When lanthanum diarsenide (LaAs₂) in P2₁/m is calculated with PBEsol, the average of the 9 shortest interatomic distances from the La site is 3.126 Å.